## MoWS₂Te₂ (Pm, monoclinic)
PET-OMat-S (machine-learned potential) results
remark: doubtful: it includes the strain energy of another functional's geometry
E_f: -0.37 eV atom⁻¹

## L10 PdPt
GGA-PBE results
remark: doubtful: it includes the strain energy of another functional's geometry
E_f: 0.00 eV atom⁻¹

## MgIn2Sb (Cm)
SevenNet-0 (machine-learned potential) results
E_f: -0.05 eV atom⁻¹

## InKTe₂ (I4/mcm, tetragonal)
GGA-PBE results
E_f: -0.71 eV atom⁻¹

## low cristobalite (SiO₂)
DFT-LDA results
remark: doubtful: it includes the strain energy of another functional's geometry
E_f: -3.13 eV atom⁻¹
expt.: formation enthalpy = -909 kJ/mol (α-cristobalite, 298 K)

## SnSSe (C2/m), sheet, 1 layer
PBE+D3(BJ) results
E_f: -0.36 eV atom⁻¹

## Ga₄TeSe₃ (P3m1, trigonal)
PBE+D3(BJ) results
E_f: -0.48 eV atom⁻¹

## AlZnPd (F4̄3m, cubic)
GGA-PBE results
remark: doubtful: it includes the strain energy of another functional's geometry
E_f: -0.40 eV atom⁻¹

## Pd₃P₂S₈ (P3̄m1, trigonal)
PET-OMAD-S (machine-learned potential) results
remark: doubtful: it includes the strain energy of another functional's geometry
E_f: -0.34 eV atom⁻¹

## Ag₁₀SbPS₈ (Cm, monoclinic)
SCAN results
remark: doubtful: it includes the strain energy of another functional's geometry
E_f: -0.14 eV atom⁻¹

## In₂AuNi₂ (P3m1, trigonal)
GGA-PBE results
remark: doubtful: it includes the strain energy of another functional's geometry
E_f: -0.06 eV atom⁻¹

## GaYO₃ (R32, rhombohedral)
MACE-MPA-0+D3(BJ) (machine-learned potential) results
E_f: -2.80 eV atom⁻¹